{"compound": "Al2CoRu", "space_group": "P4/mmm, no. 123", "method": "revPBE", "computed band gap [eV]": 0.00}
{"compound": "TaNb3N4", "space_group": "Pmm2, no. 25", "system": "neutral vacant Nb site (VNb) (site 1 of 3), supercell size: 32 atoms", "method": "PBEsol", "mean outward relaxation of the nearest neighbours around the defect [Å]": 0.072, "maximum host-atom displacement Δr_max [Å]": 0.095}
{"compound": "SrMgCuSb2", "space_group": "P3m1", "method": "PET-OMAD-S (machine-learned potential)", "bulk modulus K [GPa]": 45}
{"compound": "SnGeSb4Te8", "space_group": "Cm", "system": "sheet, 2 layers", "method": "PBE+D3(BJ)", "cleavage energy E_cl [J m⁻²]": 0.51}
{"compound": "fluorite-type PtSn2", "space_group": "Fm-3m", "system": "(111) surface, 3.8 Å film", "method": "PBE", "DOS near E_F (about ±0.2 eV) [states/eV per atom]": 0.778}
{"compound": "rutile (titanium dioxide)", "system": "(110) surface, t_film = 13.0 Å", "method": "PBE", "computed band gap [eV]": 2.13, "lab value": "bulk TiO2 (rutile, P42/mnm): band gap = 3.0 eV (direct)"}
{"compound": "NaAgF2", "space_group": "Pm", "method": "SevenNet-l3i5 (machine-learned potential)", "bulk modulus K [GPa]": 49}
{"compound": "platinum silicide", "system": "(010) thin film, thickness ≈ 7 Å, Pd substituted for the outermost Pt", "method": "PBE", "⟨d_NN⟩ [Å]": 2.407, "vertical distance between the top and bottom atoms [Å]": 5.226, "shortest interatomic distance between a substituted site and the remainder of the film [Å]": 2.385}
{"compound": "Mg3ZnO4", "space_group": "P3m1, no. 156", "method": "LDA", "cell volume per atom [Å³ per atom]": 11.5}
{"compound": "Sc2Ge2Te5", "space_group": "P-3m1, no. 164", "system": "Sb substituting for Te (SbTe) (next to 3 Sc), on 1 of 20 sublattice sites", "method": "rev-vdW-DF2", "remark": "doubtful", "net magnetic moment of the simulation cell (spin only) [Bohr magnetons]": 0.338, "largest single-site spin moment (m_max) [Bohr magnetons]": 0.060}
{"compound": "ZrSn2S6", "space_group": "C2/m, no. 12", "system": "2D sheet, thickness of 2 layers", "method": "r2SCAN+D3(BJ)", "⟨d_NN⟩ [Å]": 2.560, "vertical distance between the top and bottom atoms [Å]": 8.902, "average interlayer distance d [Å]": 5.963}
{"compound": "rock-salt hafnium carbide", "system": "N substituting for C (NC), on 1 of 16 sublattice sites", "method": "PBE", "remark": "doubtful: it includes the strain energy of another functional's geometry", "ΔE_sub [eV]": -2.06}